DFT results

DFT (PBEsol) gives PtNi2CuGa4 [P4mm] (remark: without LO-TO splitting) a maximum zone-center phonon frequency (no LO-TO splitting) of 225 cm-1.
r2SCAN meta-GGA gives tetragonal Sr2Pd2Ag intermetallic [No. 127] a mean atomic volume of 24.7 Å³/atom.
PET-OMat-S (machine-learned potential) predicts that cubic MoMnFeZn intermetallic [No. 216] (using the MoMnFeAl cell parameters) has a polycrystalline longitudinal sound velocity of 5.912 km/s, a vt (polycrystal) of 3.009 km/s and an elastic Debye temperature θD of 432.5 K.
r²SCAN+D3(BJ)-ATM predicts that Magnéli phase Ti9O17 (+1% (010) biaxial strain) has a computed bandgap energy of 0.00 eV.
DFT (PBEsol) predicts that tetragonal Ba2 H1 P1 [No. 129] has a conduction-band effective mass of 0.24 m₀.
DSH predicts that P2-type sodium cobalt oxide has a computed bandgap energy of 5.70 eV.
rVV10 gives monoclinic Al2 Se4 Te1 [No. 12] a ΔEf of -0.59 eV/atom.
DFT (PBEsol) predicts that triclinic Cd1 Hg2 Se2 Te3 Zn2 [No. 1] (ordered P1 structure with 54% unlike-atom pairs) has an energy relative to the Cm ordering with 54% unlike pairs of 0.504 meV atom⁻¹.
HSE06 hybrid DFT predicts that orthorhombic CoGaAl2 intermetallic [No. 63] has a mean atomic volume of 13.9 Å³/atom.
r2SCAN meta-GGA predicts that tetragonal NbAg4 intermetallic [No. 87] has a ΔEf of 0.34 eV/atom.
OFR2 gives tetragonal Ni2CoAl3 intermetallic [No. 123] an electronic density of states near the Fermi level (within about 0.2 eV) of 0.490 states/eV per atom.
MACE-MPA-0 (machine-learned potential) predicts that CoNi2Ag3Al6 [Pm] has a mean atomic volume of 14.1 Å³/atom.